Calculated properties

r²SCAN+rVV10 gives Zn-Hf co-doped wurtzite Al$_{0.67}$Sc$_{0.33}$N with 8.33% Zn and 8.33% Hf on the cation sites (zero external stress, random alloy modelled by one Al$_{24}$Sc$_{16}$Hf$_{4}$Zn$_{4}$N$_{48}$ SQS) a mean Born effective charge of Zn (perpendicular to c) of 1.90 e, a mean Born effective charge of Zn (along c) of 2.04 e, a mean Born effective charge of N (perpendicular to c) of -2.81 e and a mean Born effective charge of N (along c) of -3.04 e.
r²SCAN+rVV10 gives wurtzite-type ZnO with magnesium substituted on 16.7% of the cation sites ((0001) film, -3% biaxial strain, one Zn$_{40}$Mg$_{8}$O$_{48}$ SQS) a mean Born effective charge of Zn (perpendicular to c) of 2.00 e, a mean Born effective charge of Zn (along c) of 2.14 e, a mean Born effective charge of Mg (perpendicular to c) of 1.91 e, a mean Born effective charge of Mg (along c) of 1.94 e, a mean Born effective charge of O (perpendicular to c) of -1.99 e and a mean Born effective charge of O (along c) of -2.10 e.